Computed values

According to PBEsol, antifluorite Li2Te (Fm-3m, no. 225) has a lowest Γ-point phonon frequency excluding acoustic modes (imaginary reported as negative) of 259.0 cm^-1, an average ε∞ of 5.069, a zero-frequency electronic refractive index (directional average) of 2.251 and an extraordinary minus ordinary refractive index of 0.000.

At the PET-OMAD-S (machine-learned potential) level, Ta4Cu (Fmmm, no. 69) shows a Hill-averaged shear modulus GH of 46.73 GPa, an isotropic Young's modulus in the Voigt–Reuss–Hill (VRH) scheme of 128.8 GPa, a Poisson's ratio (Voigt–Reuss–Hill average) of 0.379, a longitudinal sound speed in the polycrystalline material of 3.887 km s⁻¹, a S-wave velocity of the polycrystalline material of 1.717 km s⁻¹ and an elastic Debye temperature θD of 226.7 K.

According to r2SCAN, BeCdZn2S4 (Cm, no. 8) (remark: without LO-TO splitting) has a highest phonon wavenumber at q = 0 (without LO–TO splitting) of 546 cm^-1.

According to PBEsol, KSbO2 (C2/c) has a calculated band gap Eg of 1.80 eV.

According to r2SCAN, Al2GeSe (I-42d, no. 122) has a formation energy from the elements of -0.44 eV per atom.

According to PBEsol, In3AlGaSb5 (Cm, no. 8) has an incompressibility of 46 GPa.

According to N12, HgCu2Bi (Pmmn) has an average DOS within approximately ±0.2 eV of the Fermi level of 0.339 states/eV per atom.

According to r2SCAN, AlB2P2Sb (P3m1, no. 156) has a reciprocal of the direction-averaged inverse hole effective mass of 0.277 m_0.

According to r2SCAN, K3TaSeTe3 (R3m, no. 160) (+1.6% strain applied along the [1-100] axis) (remark: without LO-TO splitting) has a highest phonon wavenumber at q = 0 (without LO–TO splitting) of 281 cm^-1.

According to r2SCAN, CaAuZn2 (R3m, no. 160) has a formation energy from the elements of -0.43 eV per atom.

According to MACE-MPA-0 (machine-learned potential), Sc2Hf2O7 (C2/m, no. 12) has a mean atomic volume of 14.9 A^3/atom.

At the r2SCAN level, BaPt3 (R-3m, no. 166) (-3% strain applied along the [11-20] axis) shows a mean atomic volume of 24.2 A^3/atom.

According to r2SCAN+rVV10, MgZnSn2O6 (R3, no. 146) has an average electron effective mass of 0.27 m_0.

According to r2SCAN, ZnHgTi2O6 (R3, no. 146) (ε = +2.4% along [0001], all other strain components zero) has a lowest Γ-point phonon frequency excluding acoustic modes (imaginary reported as negative) of 83.14 cm^-1, an average ε∞ of 5.813, a zero-frequency electronic refractive index (directional average) of 2.411 and an extraordinary minus ordinary refractive index of -0.165.

According to vdW-DF-cx+U, InCrO2 (R-3m, no. 166) has an average DOS within approximately ±0.4 eV of the Fermi level of 0.075 states/eV per atom, a spin polarisation in the vicinity of the Fermi level of 4.46 % and a maximum atom-resolved spin moment of 3.029 μ_B.

At the DD-r2SCANH level, BaCu2HfSe4 (I222, no. 23) shows a calculated lowest direct bandgap of 2.624 eV.

At the HSE06 level, BaRuIn3 (Pm-3m) shows a formation energy from the elements of -0.38 eV per atom.

At the r2SCAN level, BaSrHf2O6 (R3) (at 5 GPa) shows a mean atomic volume of 14.8 A^3/atom.

According to r2SCAN, SrPtGe3 (I4mm, no. 107) (+2.4% strain applied along the [001] axis) (remark: without LO-TO splitting) has a highest phonon wavenumber at q = 0 (without LO–TO splitting) of 221 cm^-1.

According to r2SCAN, LaAu2ZnGa (I-4m2) has a mean atomic volume of 21.0 A^3/atom.

At the PET-MAD-S 1.6 (machine-learned potential) level, AlIn3P3Sb (Pm, no. 6) (-2.4% strain applied along the [100] axis) (remark: without LO-TO splitting) shows a highest phonon wavenumber at q = 0 (without LO–TO splitting) of 416 cm^-1.

According to PBEsol, Ta3Nb2Ag (P4/mmm) has an in-plane ρλ product of 7.151 10⁻¹⁶ Ω m², a ρ × λ parallel to the c axis of 15.45 10⁻¹⁶ Ω m², a Poisson's ratio (Voigt–Reuss–Hill average) of 0.364, a longitudinal sound speed in the polycrystalline material of 4.422 km s⁻¹, a S-wave velocity of the polycrystalline material of 2.046 km s⁻¹ and an elastic Debye temperature θD of 264.2 K.

According to r2SCAN, CrPb3SeTe3 (R3m, no. 160) has an average DOS within approximately ±0.2 eV of the Fermi level of 0.435 states/eV per atom, a spin polarisation in the vicinity of the Fermi level of 99.97 % and a maximum atom-resolved spin moment of 3.995 μ_B.

At the PBEsol level, HfZrInGa (P4mm, no. 99) shows a mean atomic volume of 19.4 A^3/atom.